r²SCAN on HSE06 geometries gives interstitial N in wurtzite AlN (space group P63mc) (charge -2, spin 1/2, about Cs symmetry, nucleus: Al with 5 N at 1.92 to 2.06 Å, 1.97 Å from the atom with the most spin) (remark: this charge is never the stable one) an atomic spin population (Voronoi partitioning) of 0.017 electrons.

RPBE//rev-vdW-DF2 gives the surface reaction CHCHC(CC)CHCHCC(ads) + O(ads) → CCHC(CC)CHCHCC(ads) + OH(ads) on Ru(0001) (remark: not checked against measurements) a ΔrE for separately adsorbed species of 0.39 eV.

HSE06 + Boltzmann transport with a constant mean free path gives TaRhP (space group No. 62) (r²SCAN geometry, b < a < c setting) (remark: not checked against measurements) a three-axis average of the transverse orbital MR at a field-mean free path product of 100 T nm of 2.2 %, a three-axis average of the transverse orbital MR at a field-mean free path product of 1000 T nm of 58 %, an orbital Δρ/ρ (B ∥ I, three-axis average, Bℓ = 100 T nm) of 1.8 % and an orbital Δρ/ρ (B ∥ I, three-axis average, Bℓ = 1000 T nm) of 38 %.

DFT-r2SCAN gives Nb at the coincidence interface of Mo(110) with Ti-terminated TiN(111) (one solute atom per 0.98 nm², matched at 14:13 surface cells, rotated by 0.8°, TiN strained by 0.2% and -2.7%) (remark: not checked against measurements; an idealized interface, with no sites tried inside the TiN) a free-surface segregation energy in molybdenum, solute on the Mo fracture surface, referenced to a bulk substitutional site (negative if bound) of -0.21 eV.

ωB97M-V//ωB97X-D3(BJ) gives the gas-phase dissociative electron attachment e⁻ + Zn(NHtBu)2 → Zn(NHtBu) + NHtBu⁻ (remark: not checked against measurements) a thermochemical threshold at 0 K of 2.70 eV.

r²SCAN+rVV10//rev-vdW-DF2 predicts that H2* → 2 H* on Rh(211) (remark: not checked against measurements; the slab's lower magnetic state isn't used) has a ΔrE for separately adsorbed species of -0.60 eV.

rev-vdW-DF2//r²SCAN+rVV10 predicts that the reaction SiMe3(NMe2) → SiMe3* + NMe2* (SiMe3(NMe2) = (dimethylamino)trimethylsilane) on bare Pt(111) (1.07 nm² cell) (remark: r2SCAN+rVV10 missed its lab check on barriers; its electronic state is in doubt) has an activation barrier from the adsorbed state of 0.97 eV and a ΔETS (vs. separated reactants) of -0.23 eV.

r²SCAN+rVV10 predicts that an unsupported (112) nanosheet comprising 8 cationic layers of t-ZrO2 (P42/nmc) (indexed with a = 3.6 Å, b = 3.6 Å, c = 5.2 Å, 2 × (O → 2 F) per 37 Å² surface cell on each side) (remark: not checked against measurements) has a surface excess stress parallel to the cell edge of length 5.08 Å (positive values indicate tension) of -0.85 N/m, an in-plane surface stress normal to the 5.08 Å lattice vector (positive = tensile) of -0.67 N/m and an unsigned shear surface stress along the cell's 5.08 Å side of 0.03 N/m.

r²SCAN with semicore states predicts that an O atom (bonded to 2 In and 2 Ga at 1.96 to 2.34 Å) in amorphous multicomponent oxide with In, Ga and Zn cations in a mole ratio of 2:1:2 (melt-quench model no. 4, without defects) (remark: such values missed their lab check; a learned potential made the glass) has a C_Q (e²qQ/h) of ¹⁷O of 2.40 MHz.

HISS gives Mg_Ga close to the interface of the a-SiO2/a-InGaZnO4 heterostructure, model no. 2 (at a depth of 3.9 Å in amorphous InGaZnO4 from interface 1) (remark: one site in one model; shallow levels aren't counted) a stable charge state at the a-InGaZnO4 VBM of 1 e and an equilibrium charge state at EF = EC in a-InGaZnO4 of -1 e.

LAK on r²SCAN geometries gives an O atom (bonded to 2 Ga and 2 Zn; 2.84 Å from the defect) at interstitial H (charge +1; as a hydroxyl; nearest metals Zn at 2.4 Å, In at 2.5 Å, In at 2.8 Å, Ga at 2.9 Å and Zn at 2.9 Å) in amorphous multicomponent oxide with In, Ga and Zn cations in a mole ratio of 1:3:2 (remark: such values missed their lab check; a learned potential made the glass; the sign means little, as η is near 1) a C_Q (e²qQ/h) of ¹⁷O of 2.29 MHz.

RPBE//r²SCAN+rVV10 predicts that the etch step (*NH)2(*O)Si(OH) + H2O(g) → (*NH)(*O)Si(OH)2 + *NH2 (H2O breaking the Si-N back bond) on amorphous Si2N2O with NH2, OH and NH surface densities of 1.7, 3.4 and 3.4 nm⁻², respectively (at the Si atom initially bonded to two O (1.62, 1.66 Å) and two N (1.70, 1.73 Å), 1.73 Å bond cleaved, 1.18 nm² surface cell) (remark: r2SCAN+rVV10 missed its lab check on barriers; its edge-sharing tetrahedra may be unusually reactive; one patch of a glass that a learned potential made; one site of one small amorphous model; the surface is metastable, as it has a lower form) has an activation energy from the adsorbed state of 1.49 eV, a transition state energy ETS referenced to the free reactants of 1.21 eV and an activation energy of the reverse reaction of 1.33 eV.

r²SCAN+rVV10 predicts that the reaction SiH4(g) → SiH3* + H* (dissociative adsorption) at facing atoms of two dimer rows (bare Si and bare Si) on bare silicon (001) wafer surface, 2×1 reconstructed (in-plane supercell area 2.36 nm²) has a transition-state interatomic distance of the Si–Si bond made in the reaction of 3.09 Å, a d(H–Si) at the TS (bond formed) of 1.73 Å, a d(Si–H) at the TS (bond cleaved) of 1.65 Å and a lower bound on the imaginary mode frequency at the first-order saddle point of 87 cm-1.

HSE06-D3//r²SCAN+rVV10 gives NH2 adsorbed on amorphous SiO2 with 4.1 OH per nm² (coverage 0.69 per nm², intact) (remark: the same calculation in r2SCAN+rVV10 missed its lab check; one small patch, and a learned potential made the glass; the surface is metastable, as it has a lower form) an adsorption energy (negative if bound) of -0.74 eV.

HISS predicts that a Ge dangling bond (backed by two Si and one Ge) near the interface of SiO2 on relaxed Si0.75Ge0.25(001) (0.9 Å into the Si0.75Ge0.25 from interface 1, total charge +1, reaction: Ge-H + H on an anion → bare Ge + H2) (remark: one path at one site in one model; the same calculation in HSE06 missed its lab check) has a transition-state energy relative to an isolated neutral dangling bond, gas-phase H2 and a hole at the valence-band maximum of Si0.75Ge0.25 of 0.49 eV and a final-state energy relative to the isolated neutral dangling bond, gas-phase H2 and a hole at the Si0.75Ge0.25 VBM of 0.02 eV.

ωB97M-V//r²SCAN+rVV10 gives the reaction Ru(dmbd)(CO)3 → Ru(dmbd)(CO)2* + CO (Ru(dmbd)(CO)3 = tricarbonyl(2,3-dimethylbutadiene)ruthenium) at a full inhibitor layer of acetic acid (bound by AcOH + NH2* → C2H3O2* + NH3; 4.3 per nm²), less one molecule per cell, on amorphous Si3N4 film surface with NH2 and NH site densities of 4.3 and 4.3 nm⁻², respectively (in-plane cell area 1.16 nm²) (remark: not checked against measurements; its edge-sharing tetrahedra may be unusually reactive; one patch of a glass that a learned potential made; the slab has a lower form) an E(adsorbed products) − E(separated reactants) of 0.07 eV.

r²SCAN+rVV10 with PBEsol's Born charges and ε∞ predicts that anatase TiO2 with 2 Er for Ti and 1 O vacancy in 12 formula units (lowest arrangement found, stress-free, space group P1, the ideal anatase cell's axes a ≤ b, single domain at 0 K and fixed strain) (remark: this method missed its lab check; the cell is polar, so this may be a frozen ferroelectric's response) has a smallest principal value of the zero-frequency dielectric tensor of 20.7, a second-largest principal static dielectric constant of 32.3 and an ε_static (largest eigenvalue) of 50.5.

LAK on r²SCAN geometries gives an O atom (bonded to 1 In, 1 Ga and 1 Zn; 3.65 Å from the defect) at an O vacancy (charge 0; the missing O was bonded to 1 In, 1 Ga and 1 Zn; nearest metals Ga at 1.5 Å, Zn at 1.8 Å, In at 1.8 Å, In at 3.4 Å and Zn at 3.4 Å) in non-crystalline InGaZnO4 formed by cooling at 3 kelvin per picosecond (remark: such values missed their lab check; a learned potential made the glass) a C_Q (e²qQ/h) of ¹⁷O of 3.05 MHz.

HSE06 on r²SCAN geometries gives GaN:S (P6_3mc, N_S = 9.2×10²⁰ cm⁻³, substitutional on 2.08% of the N sublattice) (without spin-orbit coupling, periodic arrangement of neutral dopant atoms, undoped bulk r2SCAN cell dimensions) (remark: this method missed its lab check) a calculated Eg(doped) − Eg(undoped), taken between host-like band edges of -0.063 eV.

ωB97M-V//ωB97X-D3(BJ) gives GeBr3⁻ formation by gas-phase elimination of atomic H from GeHBr3⁻ (remark: not checked against measurements) an energy change on dissociation at 0 K of 1.00 eV.

HSE06 ΔSCF gives the mean line of the regular Zn atoms inside the amorphous InGaZnO4 in a stack of all-amorphous HfO2-on-InGaZnO4 stack (remark: one small model of the interface) a Zn 2p3/2 core-electron binding energy (CEBE) relative to Ev of amorphous InGaZnO4, after one-point calibration to experiment of 1019.10 eV.

optB88-vdW//rev-vdW-DF2 gives the elementary step CF4* + * → CF3* + F* on Ir(111) (remark: not checked against measurements) a ΔrE for separately adsorbed species of -0.19 eV.

rev-vdW-DF2 predicts that Ti(NH2)I adsorbed on N/Ti-terminated TiN(100) has a shortest adsorbate-to-substrate Ti–N bond distance of 1.89 Å, a minimum Ti(ads)-Ti(surf) bond distance of 2.89 Å, a shortest adsorbate-to-substrate I–Ti bond distance of 3.08 Å, a shortest adsorbate-to-substrate N–Ti bond distance of 2.23 Å, a Ti–I bond distance in the adsorbate of 2.68 Å and a Ti–N bond distance in the adsorbate of 2.01 Å.

r²SCAN+rVV10//rev-vdW-DF2 predicts that the elementary step SiH2(CH3)2* + * → SiH(CH3)2* + H* on Cu(111) (remark: not checked against measurements) has a ΔrE for separately adsorbed species of -0.42 eV.

ωB97M-V//ωB97X-D3(BJ) gives gaseous MoO(OH)⁻ (triplet, anion of: hydroxooxomolybdenum) a ΔEel(triplet → quintet) of 0.47 eV.

DFT-r2SCAN predicts that an In atom (bonded to 5 O; to 6 O without the defect; 2.34 Å from the defect) at an O vacancy (charge +2; the missing O was bonded to 2 In and 1 Ga; nearest metals In at 2.3 Å, In at 2.3 Å, Ga at 2.4 Å, Zn at 2.6 Å and Zn at 3.4 Å) in amorphous multicomponent oxide with In, Ga and Zn cations in a mole ratio of 4:2:3 (remark: such values missed their lab check, which had only other elements; a learned potential made the glass) has a C_Q (e²qQ/h) of ¹¹⁵In of 247 MHz and an asymmetry parameter η of the electric field gradient tensor of 0.09.

HSE06 on r²SCAN geometries gives an O atom (bonded to 2 In, 1 Ga and 1 Zn; 3.15 Å from the defect) at interstitial H (charge -1; as a hydroxyl; nearest metals Zn at 2.5 Å, In at 2.7 Å, In at 2.8 Å, Ga at 2.9 Å and Zn at 2.9 Å) in amorphous In-Ga-Zn oxide (In:Ga:Zn = 2:2:1) (remark: such values missed their lab check; a learned potential made the glass; it may ionize in a larger cell; metals trap two of the electrons, and in HSE06 such forms are almost never as stable as charge +1; includes a lasting rearrangement of the glass) a C_Q (e²qQ/h) of ¹⁷O of 1.15 MHz.

r²SCAN+rVV10 gives the reaction HfH2* + 2 F* → Hf vacancy + HfH2F2(g) at a top Hf atom (originally bonded to 6 F) on HfF4(100) (1.52 nm² cell) (remark: not checked against measurements) an energy to desorb the etch product of 3.60 eV.

r²SCAN+rVV10 predicts that polar orthorhombic (Pca21) Hf0.5Zr0.5O2 with Mg on 3.12% of the cation sites and compensating vacancies on 1.56% of the O sites (clamped to the polar phase's (111) plane at 0% biaxial strain, in its own lowest orientation, one quasi-random Zr16Hf15MgO63 cell) (remark: not checked against measurements) has an energy relative to the polar orthorhombic Pca2_1 film of 0.0 meV per formula unit.

PBE0-D3(BJ) gives the gas-phase reaction Co(CO)2(NO)(PEt3) → Co(CO)2(NO) + PEt3 (remark: this method missed its lab check; the functionals disagree widely) a bond dissociation energy at 298 K (as an enthalpy) of 184.7 kJ mol⁻¹ and a reaction entropy at 298 K and 1 bar of 191 J/(mol K).

HSE06 ΔSCF on r²SCAN geometries gives an O atom (neighbours Zn at 1.93 Å (which has 4 O), In at 2.09 Å (6 O), In at 2.13 Å (5 O); 2.47 Å from the defect) at interstitial H (charge -1; as H on metal; nearest metals In at 1.8 Å, In at 2.3 Å, Zn at 2.4 Å, Zn at 3.0 Å and Zn at 3.1 Å) in amorphous multicomponent oxide with In, Ga and Zn cations in a mole ratio of 2:1:1 (remark: not checked against measurements; a learned potential made the glass; usually not the lowest form at this charge; without the cell's charged background, about 0.2 eV higher per unit of positive charge) a XPS chemical shift ΔEb of the O 1s level relative to its mean in the defect-free film of -0.73 eV.

CCSD(T)//ωB97X-D3(BJ) gives the CFClBr⁺ + I + 2e⁻ channel in electron ionization of gaseous CFClBrI a thermochemical threshold at 0 K of 9.95 eV.